Computed values

Task: estimate the HSE06 result for Cu on Si's site in 3C-SiC (F-43m) (3C polytype, charge 0, spin 3/2, about Td symmetry, nucleus: Cu with 4 C at 2.01 Å, part of the defect and with the most spin) (remark: transition-metal guests' couplings missed their lab check; much of the isotropic part may be the PAW potential's error; the orbital term is left out, and may be large).
Answer: Fermi contact contribution to the ⁶³Cu hyperfine coupling -162 MHz

Task: estimate the binary-encounter-Bethe (BEB) theory on G0W0 levels//ωB97X-D3(BJ) result for gaseous TiF4(NMe3) (name: tetrafluoro(trimethylamine)titanium) (remark: not checked against measurements).
Answer: 100 eV total electron ionisation (EI) cross-section 18.4 Å², 200 eV total electron ionisation (EI) cross-section 15.9 Å², 500 eV total electron ionisation (EI) cross-section 10.0 Å² and 1000 eV total electron ionisation (EI) cross-section 6.28 Å²

Task: estimate the r²SCAN on PBEsol geometries result for substitutional Ni on the Ag site at the 1/2⟨110⟩ edge dislocation in metallic silver (#225) (Burgers vector 1/2⟨110⟩, line along ⟨112⟩, glide plane (111), one defect per 9.9 Å of line) (remark: this method missed its lab check).
Answer: binding energy to the dislocation (positive = attractive) 0.16 eV

Q: What does r2SCAN give for an O atom (bonded to 2 Ga and 1 Zn; 3.90 Å from the defect) at an O vacancy with one H 2.0 Å away (charge -1; as H on metal; the missing O was bonded to 1 In and 2 Ga; the metals nearest to the vacant site are In at 1.5 Å, Ga at 2.0 Å, Ga at 2.6 Å, Zn at 3.3 Å and Ga at 3.4 Å) in amorphous multicomponent oxide with In, Ga and Zn cations in a mole ratio of 2:3:1 (remark: such values missed their lab check; a learned potential made the glass; it may ionize in a larger cell; metals trap two of the electrons, and in HSE06 such forms are almost never as stable as charge +1)?
A: The ¹⁷O C_Q is 5.30 MHz and the quadrupole asymmetry parameter η is 0.61.

Task: estimate the vdW-DF2 result for Cu(110) with adsorbed CF2 and no other surface species or termination layer (coverage 0.93 per nm², intact) (remark: the same calculation in r2SCAN+rVV10 missed its lab check).
Answer: E_slab+ads − E_slab − E_ads,free -1.38 eV

Task: estimate the rev-vdW-DF2 result for the RhAl(110) slab with one Pd atom substituted at the Al site 4.3 Å below its Al/Rh-terminated surface.
Answer: vertical position of Pd above the clean surface's outermost atoms -4.30 Å, Δr(Pd) relative to the lattice site 0.01 Å, shortest d(Pd–Rh) 2.64 Å, shortest d(Pd–Al) 2.93 Å, atoms-in-molecules (AIM) charge of palladium -0.36 e and largest atomic displacement in the host lattice 0.11 Å

Q: What does r²SCAN+rVV10 give for the reaction O-InEt2* + NH3 → O-InEt(NH2)* + C2H6 (co-reactant's ligand exchange; following O-H* + InEt3 → O-InEt2* + C2H6; the grafted In is bonded to one O and one OH of the surface) on α-cristobalite SiO2(101) with a single-silanol density of 4.9 nm⁻² (1.63 nm² cell)?
A: The TS bond length of the new In-N bond is 2.32 Å, the TS bond length of the new H-O bond is 1.86 Å, the TS bond length of the new H-C bond is 1.38 Å, the saddle-point distance R(N···H) of the bond broken in the reaction is 1.03 Å, the saddle-point distance R(O···H) of the bond broken in the reaction is 1.29 Å and the saddle-point distance R(In···C) of the bond broken in the reaction is 2.38 Å.

Task: estimate the r²SCAN+rVV10 result for the reaction Si-O + H2S → Si-SH + H-O of one molecule with one Si-O bond in amorphous SiO2 containing one OH for every six silicon atoms (simulated as Si36O75H6) (at one 1.61 Å bond picked as typical, with the attacked Si bonded to 4 O, and the leaving O to 2 Si at an angle of 150° to the bond) (remark: this method missed its lab check on reaction energies; the glass is a bond-switching model).
Answer: ΔEr with respect to the isolated gas molecule and the empty glass host (exothermic if < 0) 1.64 eV

Q: What does r2SCAN give for a scandium monovacancy in cubic scandium sesquioxide (on the Sc site with 6 O neighbours at a mean 2.12 Å, net spin 0 μB at charge +1 and 1 μB at charge 0) (remark: the spin is unsure; may be a broken-symmetry spin state; from an extrapolated curve; such values missed their lab check)?
A: The Franck–Condon shift dFC in charge state +1, from the geometry of charge state 0 is 0.55 eV and the Huang–Rhys factor for lattice relaxation after the charge-state change 0 → +1, evaluated in charge state +1 is 11.

Task: estimate the PBE0-D3(BJ)//ωB97X-D3(BJ) result for the vapor-phase conversion of Ru(CH2CHCH2)2 into Ru(CH2CHCH2)2(C2H5)I via CH3CH2I oxidative addition (remark: the same calculation in ωB97M-V missed its lab check on transition metals' reaction enthalpies; the path may end in a higher isomer of the product).
Answer: enthalpy change of the reaction at 298 K -159.0 kJ/mol

Task: estimate the PBEsol ΔSCF on r²SCAN+rVV10 geometries result for a surface W atom (bonded to 10 W, and to Cl and Al of the adsorbate; 0.1 Å above the adsorbate-free surface's top heavy atom) beside the adsorbed product of the step AlCl3 → AlCl2* + Cl* on bare W(110) surface (coverage 0.88 per nm²) (remark: its lab check passed, but had no case like this; the product may have lower forms).
Answer: BE(W 4f7/2) relative to the Fermi edge with single-line experimental calibration 31.35 eV and W 4f7/2 CLS relative to the substrate component -0.04 eV

Q: What does HSE06 on r²SCAN+rVV10 geometries give for polar orthorhombic (Pca21) ZrO2 with Sc on 12.5% of the cation sites and compensating vacancies on 3.12% of the O sites ((001) film at 0% biaxial strain, one quasi-random Zr28Sc4O62 cell, lowest unconstrained path found for polarization reversal in 32 formula units) (remark: not checked against measurements)?
A: The switching barrier Eb is 12.6 meV per formula unit.

Task: estimate the rev-vdW-DF2 result for atomic H coadsorbed with Cp on Ir(211) (Cp preadsorbed at 1.6 per nm²) (1.82 nm² cell).
Answer: q_Bader(ads) -0.17 e, change in work function due to adsorption 0.02 eV and highest unscaled harmonic adsorbate frequency ω_max 1381 cm-1

Task: estimate the TASK on r²SCAN geometries result for GaAs (F-43m) with Sn on 3.12% of the As sites (6.9×10²⁰ cm⁻³) (periodic array of neutral dopants, at the undoped r2SCAN lattice, no spin-orbit coupling) (remark: not checked against measurements).
Answer: E_VBM − EF 0.194 eV and depth of EF below the CB edge 1.547 eV

Q: What does HISS give for Zn on Y's site in cubic Y2O3 (Ia-3) (on the Y site with 6 O neighbours at a mean 2.28 Å, net spin 1 μB at charge 0 and 0 μB at charge -1) (remark: the same atoms are lower as another defect)?
A: The ΔQ in the one-dimensional configuration coordinate diagram (0/-1) is 2.83 amu^½ Å and the largest atomic displacement between the 0 and -1 charge states is 0.16 Å.

Task: estimate the RPBE ΔSCF on r²SCAN+rVV10 geometries result for a surface Pt atom (bonded to 9 Pt, and to N of the adsorbate; 0.4 Å above the adsorbate-free surface's top heavy atom; one of 3 alike) beside intact adsorbed HfCp(NMe2)3 on bare Pt(111) surface (coverage 0.94 per nm²) (remark: its lab check passed, but had no case like this).
Answer: BE(Pt 4f7/2) relative to the Fermi edge with single-line experimental calibration 71.41 eV and Pt 4f7/2 CLS relative to the substrate component 0.35 eV

Q: What does r²SCAN-D4/SMD//B3LYP-D4 give for hydrolytic cleavage of the silicon–oxygen bond of the SiO2 model compound Si(OSiH3)(OH)2-OSiH3 by H3O⁺ in aqueous acid (4 further explicit waters, etchant at 1 mol/L, associative path) (remark: this method missed its lab check; probably too high, as the hydronium must stay beside the bond)?
A: The Gibbs free energy barrier at 25 °C (largest rise from the reactants or any preceding minimum) is 79.0 kJ/mol and the common logarithm of the transition-state theory (TST) rate per bond per second in 1 molar etchant at 25 °C is -1.0.

Task: estimate the HSE06-D3(BJ) on r²SCAN+rVV10 geometries result for one nitrogen atom on suspended monolayer 1H-WS2 with a single top-side sulfur vacancy (remark: r2SCAN+rVV10 missed the one such barrier measured; a lower path may be missing; partly strain, at r2SCAN+rVV10's lattice constant).
Answer: E(TS) − E(sheet) − E(free atom) for passage through the sheet 1.27 eV, energy relative to ½ N2 at the transition state for passing through 6.14 eV and penetration TS energy referenced to an adatom on the defect-free sheet 2.10 eV

Task: estimate the RPBE result for an ordered alloy formed by replacing 1 out of every 16 Ge atoms with P in germanium (#227) (neutral Ge15P cell of symmetry R3m, in tension along [111], other stresses relaxed).
Answer: true stress in tension at 15% strain 9.24 GPa, true stress in tension at 16.3% strain 9.29 GPa, true stress in tension at 17.5% strain 9.25 GPa, true stress in tension at 18.8% strain 8.99 GPa and true stress in tension at 20% strain 8.50 GPa

Q: What does ωB97M-V//ωB97X-D3(BJ) give for the gas-phase dissociation BCl2(NC4H8) → BCl2 + NC4H8 (ligand: pyrrolidino) (remark: not checked against measurements)?
A: The dissociation energy at 0 K is 5.47 eV.

Q: What does r²SCAN+rVV10//rev-vdW-DF2 give for the reaction Ni(iPr-dad)2* → Ni(iPr-dad)* + iPr-dad* on Ni/Si-terminated NiSi(111) precovered with 1.3 N(CH3)2 per nm² (1.54 nm² cell, iPr-dad: 1,4-diisopropyl-1,4-diazabutadiene) (remark: the same calculation in rev-vdW-DF2 missed its lab check on clean surfaces' barriers; the barrier may be too high, as the path starts above the reactants' lowest state; DFT didn't follow the whole path)?
A: The activation energy (Ea) relative to the adsorbed reactant state is 0.52 eV.

Q: What does HSE06 give for hafnium at the lanthanum position complexed with fluorine at the oxygen position in hexagonal lanthanum sesquioxide (in its lowest form at each charge) (remark: the supercell may bias an open shell's anisotropy; unreliable, as a carrier is only weakly bound; not checked against measurements)?
A: The defect level E(+2/+1) − Ev, hydrostatic strain with ΔV/V₀ = -1.5% is 4.731 eV, the defect level E(+2/+1) − Ev, hydrostatic strain with ΔV/V₀ = +1.5% is 4.652 eV, the ε(+2/+1) − E_VBM at -2% biaxial (001) strain is 4.723 eV, the ε(+2/+1) − E_VBM at +2% biaxial (001) strain is 4.581 eV, the Fermi level above EV at which the stable charge state changes between +2 and +1, for the lowest-energy defect orientation at -1% strain under uniaxial stress along [100] is 4.665 eV and the Fermi level above EV at which the stable charge state changes between +2 and +1, for the lowest-energy defect orientation at +1% strain under uniaxial stress along [100] is 4.638 eV.

Task: estimate the r2SCAN result for CdTe (F-43m) with Cl replacing 3.12% of the Te atoms (4.5×10²⁰ cm⁻³) (periodic array of neutral dopants, at the undoped r2SCAN+rVV10 lattice, no spin-orbit coupling) (remark: the same calculation in HSE06 missed its lab check; the sampled k-points may miss some valleys).
Answer: optical gap widening in a charged cell of the undoped host with as many extra electrons and a uniform positive background 1.101 eV, electron optical mass in the jellium-doped pure host at equal carrier density 0.360 m0 and unscreened plasma energy ħω_p of the undoped host at the same electron density in jellium 1.32 eV

Task: estimate the r²SCAN+rVV10 result for the reaction Al(CH3)3(g) + H* → Al(CH3)2* + CH4(g) (exchange with a surface group; the molecule's C atom bonds to the surface group's H atom, and the rest of the molecule stays on the surface) at a surface N atom on H-covered InN(000-1) surface (H on three top atoms in four, 1.30 nm² cell) (remark: not checked against measurements).
Answer: adsorption energy before reaction (negative if bound) -2.44 eV, reaction energy with both reactants and products at infinite separation -1.22 eV, product-complex energy relative to the separated reactants (products adsorbed, not yet desorbed) -1.42 eV and product desorption energy 0.20 eV